rearranged bare-surface C54-TiSi₂(001) with 3.8 Br atoms per nm² adsorbed, lateral cell area of 1.57 nm² by r²SCAN+rVV10 (remark: a rebuilt layer, which a real surface needn't reach) => vacuum level relative to the Fermi level 5.21 eV, change in surface work function compared with the surface before modification 0.71 eV
ordered Hf₀.₅Zr₀.₅O₂ (Pc), pair made of a fluorine dopant on an oxygen site and a lanthanum dopant on a zirconium site (F_O–La_Zr), ferroelectric orthorhombic phase with alternating (001) planes of Hf and Zr, q = +1, S = 1/2, at the O site neighboring 2 Hf and 1 Zr at 2.11 Å on average, near-C1 symmetry by PBEsol on HSE06 geometries (remark: a lower, rearranged state exists) => N↑ − N↓ summed over all F atoms 0.00 electrons, N↑ − N↓ summed over all Hf atoms 0.00 electrons, N↑ − N↓ summed over all La atoms 0.04 electrons, N↑ − N↓ summed over all O atoms 0.98 electrons, N↑ − N↓ summed over all Zr atoms -0.01 electrons
interstitial C near the interface between nitrided SiO₂ and the (112̄0) face of 4H-SiC, 0.9 Å into 4H-SiC from interface 2, bonded to 1 C + 2 Si at charge +2 and to 4 Si at charge -2 by HISS (remark: one site in one model; the defect moves or rebonds away from this site; not converged with the cell's size; the same calculation in HSE06 missed its lab check) => effective electron correlation energy, U_eff, of the defect in charge state 0 1.53 eV, effective electron correlation energy, U_eff, of the defect in charge state -1 -0.53 eV
clean Ge(100)-p(2×2) surface with asymmetric dimers, C atom (bonded to 2 C and Co, and to Ge of the surface) of intact adsorbed dicobalt hexacarbonyl tert-butylacetylene, adsorption density 0.78 nm⁻² by PBEsol ΔSCF on r²SCAN+rVV10 geometries (remark: not checked against measurements; partly dissociated, with a bond stretched by over 18%) => core-level C 1s binding-energy shift (relative to C bonded to 2 C and 2 Co in gaseous CCTBA) -1.75 eV